DFT results

- MoSe$_2$, ultrathin sheet, two monolayers in the same orientation, selenium above molybdenum: vdW-DF (remark: doubtful) conduction band minimum below the vacuum level 4.10 eV
- ordered Hf$_{0.5}$Ti$_{0.5}$Si (space group Pmc2$_1$, orthorhombic), periodic 3/3 multilayer: DFT-PBEsol electronic DOS in a window of about ±0.4 eV centered on the Fermi energy 0.351 states/eV per atom
- Hf2N2IBr, sheet, two layers, parallel, I over Br: PBE+D3(BJ) (remark: doubtful) conduction band minimum below the vacuum level 4.73 eV
- ordered Ta$_{0.5}$Nb$_{0.5}$C (space group P$\bar{3}$m1, trigonal): DFT-r2SCAN electronic DOS in a window of about ±0.4 eV centered on the Fermi energy 0.369 states/eV per atom
- ZnSnSe$_2$, ultrathin sheet: PBE+D3(BJ) (remark: doubtful) E$_{vac}$ − E$_{VBM}$ 6.15 eV
- NiCoSi$_4$ (space group P4/mmm, tetragonal): PET-OMat-S (machine-learned potential) V/N 12.9 Å³/atom
- Co2NiCu (space group P2/m): SevenNet-l3i5 (machine-learned potential) bulk elastic modulus 200 GPa
- IrPd (space group P$\bar{6}$m2, hexagonal), periodic 3/3 multilayer: MS2 (remark: doubtful: it includes the strain energy of another functional's geometry) heat of formation 0.12 eV atom⁻¹
- SnSSe, ultrathin sheet, bilayer, 180° twist, Se on top of Se: HSEsol calculated energy gap 1.44 eV
- rock-salt MgSe (space group Fm-3m): SevenNet-l3i5 (machine-learned potential) heat of formation -1.21 eV atom⁻¹; vs experiment: formation enthalpy -272 kJ/mol (NaCl type (B1), 298 K)
- NbTaAsP (space group Imm2, orthorhombic), periodic 1/1 multilayer: DFT-PBEsol V/N 16.3 Å³/atom
- Al$_4$P$_2$AsSb (space group I$\bar{4}$, tetragonal): PET-OMat-S (machine-learned potential) bulk elastic modulus 69 GPa
- Fe4NiPtB6 (space group C2/m), 2 + 2 superlattice: MACE-MPA-0 (machine-learned potential) bulk elastic modulus 247 GPa
- Li2TaNbO6 (space group R3), 2 + 2 superlattice: DFT-PBEsol V/N 10.5 Å³/atom
- Al$_2$IrCo (space group P4/mmm, tetragonal): DFT-PBE net magnetization 0.02 Bohr magnetons per atom
- WSTe, sheet, two layers, parallel, S over W: r2SCAN+D3(BJ) (remark: doubtful: the gap is so narrow that the bands may be crossed or inverted) calculated energy gap 0.08 eV
- Al$_5$W (space group P6$_3$22, hexagonal): DFT-PBE electronic DOS in a window of about ±0.4 eV centered on the Fermi energy 0.174 states/eV per atom
- SnPbSeS (space group P4/mmm, tetragonal): SevenNet-l3i5 (machine-learned potential) heat of formation -0.48 eV atom⁻¹
- SnZnCu$_2$Se$_2$S$_2$ (space group P$\bar{4}$, tetragonal), periodic 2/2 multilayer: PW91 calculated energy gap 0.00 eV
- GaIn$_2$AlN$_4$ (space group Cm, monoclinic), periodic 1/1 multilayer: DFT-PBE calculated energy gap 0.73 eV
- Al2Ga2PAs2Sb (space group Cm), 2 + 2 superlattice: DFT-r2SCAN V/N 23.8 Å³/atom
- MoTiSiGe (space group P$\bar{6}$m2, hexagonal), periodic 4/4 multilayer: DFT (LDA) electronic DOS in a window of about ±0.4 eV centered on the Fermi energy 0.635 states/eV per atom
- PtRuNi2Ge4 (space group Pm): revPBE electronic DOS in a window of about ±0.4 eV centered on the Fermi energy 0.438 states/eV per atom
- ordered Hf$_{0.5}$Zr$_{0.5}$Cl$_4$ (space group P$\bar{1}$, triclinic), periodic 2/2 multilayer: MACE-MPA-0+D3(BJ) (machine-learned potential) Hill shear modulus 7.31 GPa, Young's modulus E in the Hill approximation 18.58 GPa, ν$_{VRH}$ 0.271